First-principles data

r²SCAN gives IrTaZn₂ (space group F4̄3m) a length of lattice vector a of 6.182 Å.

HSE gives a (010)-oriented film of Al₃CuRu₂ (t_film ≈ 12 Å, surface ∥ parent {110}_cubic, outermost Ru → Co) a calculated band-gap energy of 0.00 eV.

r²SCAN+SOC predicts that the CS₅Y₅(0 1 0) surface (space group C2/m) (8.1 Å slab) has a mean density of states in a window of roughly ±0.2 eV centred on EF of 0.325 states/eV per atom.

PET-MAD-S 1.6 (machine-learned potential) gives Li2MgZrSe3S (space group Pm) an atomic volume of 19.9 Å³ per atom.